Q: What does PBEsol ΔSCF on r2SCAN+rVV10 geometries give for a C atom (bonded to 2 H, N and C; C-N 1.46 Å, C-C 1.52 Å; one of 7 alike) of intact adsorbed Hf(NEt2)4 on amorphous SiO2 with 4.1 F per nm² (coverage 0.69 per nm²) (remark: its lab check passed, but had no case like this; one small patch, and a learned potential made the glass; the surface is metastable, as it has a lower form)?
A: The E<sub>B</sub>(C 1s) (adsorbate-free surface E<sub>vac</sub> = 0, calibrated to one experimental line) is 291.13 eV.